First-principles data

At the r²SCAN level, U2Co3Si (P63/mmc) (+1.2% biaxial strain in the (0001) plane) (remark: doubtful) shows an energy relative to the unstrained cell of 3.692 meV/atom and a mean in-plane stress, positive in tension of 3.527 GPa.
According to r²SCAN, BaScAuTe₃ (#63) (-2.4% (001) biaxial strain, out-of-plane dimension fixed) has an energy relative to the unstrained cell of 12.71 meV/atom and a mean in-plane stress, positive in tension of -2.949 GPa.
At the r²SCAN level, PbHfS3 (R-3) (+0.75% shear strain between [11-20] and [0001]) shows an energy relative to the unstrained cell of 0.093 meV/atom and a shear stress of 0.161 GPa.
At the GGA-PBEsol level, Si5Ge4Sn (Imm2) (-2.4% uniaxial strain along [001]) shows an energy relative to the unstrained cell of 3.766 meV/atom and a uniaxial stress, positive in tension of -2.144 GPa.
At the GGA-PBEsol level, Sc₅AlGaN₇ (#160) (-0.5% (0001) biaxial strain) shows an energy relative to the unstrained cell of 0.933 meV/atom and a mean in-plane stress, positive in tension of -2.627 GPa.
According to SevenNet-l3i5 (machine-learned potential), Cr₂B₃ (#63) (-0.5% [010] uniaxial strain) has an energy relative to the unstrained cell of 0.218 meV/atom and a uniaxial stress, positive in tension of -1.801 GPa.
At the MACE-MPA-0 (machine-learned potential) level, TaTiAl₁₀ (#148) (-0.5% (112̄0) biaxial strain) shows an energy relative to the unstrained cell of 0.566 meV/atom and a mean in-plane stress, positive in tension of -1.168 GPa.
According to EAM (force field), hcp Ru (P63/mmc) (+1.6% biaxial strain in the (0001) plane, other dimensions held) has an energy relative to the unstrained cell of 6.137 meV/atom and a mean in-plane stress, positive in tension of 3.755 GPa.
According to PET-OMat-S (machine-learned potential), RuCu₃Al₅ (#119) (-1.2% [100] uniaxial strain) has an energy relative to the unstrained cell of 0.361 meV/atom and a uniaxial stress, positive in tension of -0.608 GPa.
According to GGA-PBEsol, ScAgV₂O₇ (#5) (uniaxial ε_[100] = -2.4%, ε_⊥ = 0) has an energy relative to the unstrained cell of 3.944 meV/atom and a uniaxial stress, positive in tension of -3.445 GPa.
According to rVV10, SbS (P-3m1) (-1% biaxial strain in the (0001) plane) has an energy relative to the unstrained cell of 1.467 meV/atom and a mean in-plane stress, positive in tension of -0.893 GPa.
At the GGA-PBEsol level, β-MoSi₂ (+1.5% [0001] uniaxial strain) shows an energy relative to the unstrained cell of 3.310 meV/atom and a uniaxial stress, positive in tension of 5.309 GPa.